DFT results

Compound	Space group	Case	Method	Result
HfZr2Co3Zn3In3	Imm2	+1% biaxial strain in the (001) plane	PET-MAD-S 1.6 (machine-learned potential)	wavenumber of the lowest-lying optical phonon at the Brillouin zone centre (negative if imaginary) 48.19 cm⁻¹
PbCdSSe	C2/m	-	PBEsol	wavenumber of the lowest-lying optical phonon at the Brillouin zone centre (negative if imaginary) 49.97 cm⁻¹
TaZr2W3C3	P3m1	-	PET-OMat-S (machine-learned potential)	wavenumber of the lowest-lying optical phonon at the Brillouin zone centre (negative if imaginary) 38.99 cm⁻¹
HfSn2S2Se4	P3m1	-	r2SCAN+rVV10	wavenumber of the lowest-lying optical phonon at the Brillouin zone centre (negative if imaginary) 17.78 cm⁻¹
tetragonal Pt2Si	-	+1.8% shear strain between [110] and [001]	r2SCAN	wavenumber of the lowest-lying optical phonon at the Brillouin zone centre (negative if imaginary) 136.3 cm⁻¹
Si-III	-	at 4 GPa	modified Tersoff (force field)	wavenumber of the lowest-lying optical phonon at the Brillouin zone centre (negative if imaginary) -107.9 cm⁻¹
CsRbAu2Br2F4	Cm	on the lattice of CsRbAu2Cl2F4	PBEsol	wavenumber of the lowest-lying optical phonon at the Brillouin zone centre (negative if imaginary) 26.53 cm⁻¹
TaWAs2	Imm2	-	LDA	wavenumber of the lowest-lying optical phonon at the Brillouin zone centre (negative if imaginary) 123.0 cm⁻¹
MgMnP	P4/nmm	-	MACE-MPA-0 (machine-learned potential)	wavenumber of the lowest-lying optical phonon at the Brillouin zone centre (negative if imaginary) 164.3 cm⁻¹
TaMoAuPt	Pmmm	-	HSE06	wavenumber of the lowest-lying optical phonon at the Brillouin zone centre (negative if imaginary) 74.96 cm⁻¹
MnGaGe	P4/nmm	-1.2% biaxial strain in the (100) plane	r2SCAN	wavenumber of the lowest-lying optical phonon at the Brillouin zone centre (negative if imaginary) 91.54 cm⁻¹
Ga4PNSb2	Pmm2	-	r2SCAN	wavenumber of the lowest-lying optical phonon at the Brillouin zone centre (negative if imaginary) 33.53 cm⁻¹
Mn3CdN	Pm-3m	on the lattice of Mn3ZnN	HSE06	wavenumber of the lowest-lying optical phonon at the Brillouin zone centre (negative if imaginary) 160.5 cm⁻¹
CuAgB2S2Se2	C2	-	r2SCAN	wavenumber of the lowest-lying optical phonon at the Brillouin zone centre (negative if imaginary) 41.58 cm⁻¹; mean electronic dielectric constant ε∞ 8.059; directionally averaged long-wavelength refractive index 2.839
Ti3N2O3	Cmcm	-	PBEsol	wavenumber of the lowest-lying optical phonon at the Brillouin zone centre (negative if imaginary) 128.0 cm⁻¹; mean electronic dielectric constant ε∞ 8.658; directionally averaged long-wavelength refractive index 2.942
TiGe3C4	P3m1	-	PET-OMAD-S (machine-learned potential)	wavenumber of the lowest-lying optical phonon at the Brillouin zone centre (negative if imaginary) 99.35 cm⁻¹; lattice thermal conductivity at room temperature, averaged over x, y and z 113.5 W/m·K; 300 K lattice thermal conductivity (LTC) transverse to the c axis 138.6 W/m·K; lattice thermal conductivity κL along c at room temperature 63.28 W/m·K; direction-averaged lattice contribution to the thermal conductivity at room temperature with every element isotopically pure 226.7 W/m·K